[vdW-DF3-opt2] C15 HfCo2 (#227): spin moment of hafnium = 0.05 μB, spin moment of cobalt = 0.33 μB
[optB88-vdW] C14 HfMn2 (#194): spin moment of hafnium = 0.09 μB, spin moment of manganese = 1.03 μB
[vdW-DF3-opt2] C15 HfZn2 (#227): spin moment of hafnium = 0.34 μB
[MS2] B2 HfCo (Pm-3m): spin moment of hafnium = 0.12 μB, spin moment of cobalt = 1.30 μB